Task: estimate the r2SCAN result for Co5Ni6Ir (space group Immm).
Answer: site moments (Ir) 0.81 μB

Task: estimate the r2SCAN+rVV10 result for NaAgPuBr6 (space group P-31c).
Answer: site moments (Pu) 4.07 μB and site moments (Br) -0.04 μB

Task: estimate the r2SCAN result for BePaPt (space group No. 194).
Answer: site moments (Pa) 0.12 μB

Q: What does r2SCAN give for BaK$_2$O$_6$Pu (space group No. 14)?
A: The site moments (Pu) is 0.07 μB.

Q: What does r2SCAN+U give for Al$_9$B$_2$CrO$_{18}$ (space group No. 1)?
A: The site moments (Cr) is 2.40 μB.

Task: estimate the r2SCAN+rVV10 result for Yb$_2$(C$_3$H$_2$O$_6$)$_3$·6H$_2$O (space group No. 155).
Answer: site moments (Yb) 0.96 μB

Q: What does r2SCAN give for FeMg$_2$Rh$_4$Sn (space group No. 123)?
A: The site moments (Fe) is 3.53 μB and the site moments (Rh) is 0.35 μB.

Q: What does r2SCAN give for V4CoRh4 (space group I4/mmm)?
A: The site moments (V) is 0.59 μB, the site moments (Co) is -1.38 μB and the site moments (Rh) is -0.04 μB.

Q: What does r2SCAN+U give for CaAgNiF6 (space group C2/c)?
A: The site moments (Ag) is -0.56 μB and the site moments (Ni) is 1.67 μB.

Task: estimate the r2SCAN result for CLa$_8$Ru$_2$ (space group No. 12).
Answer: site moments (C) 0.04 μB

Q: What does r2SCAN give for ZrCo2Pd (space group P4/mmm)?
A: The site moments (Zr) is -0.35 μB, the site moments (Co) is 1.36 μB and the site moments (Pd) is -0.06 μB.

Q: What does r2SCAN give for K$_3$PuO$_4$(OH)$_2$·2H$_2$O (space group No. 14)?
A: The site moments (Pu) is 1.00 μB.